Task: estimate the PBEsol+DMFT result for Zr2Ni2Sn (space group Cmmm).
Answer: calculated E_g 0.00 eV

Task: estimate the HISS+SOC result for ZnN6 (space group C2, No. 5).
Answer: lowest q = 0 optical phonon frequency ν_opt (minus sign if imaginary) 49.13 cm-1